According to DD-PBE0, diffusion of the O vacancy along the (100) twin boundary in monoclinic ZrO2 (charge 0) (remark: the same calculation in r2SCAN missed its lab check; not relaxed in its magnetic state) has a segregation energy from the same defect in bulk ZrO2 (negative if bound) of 0.03 eV.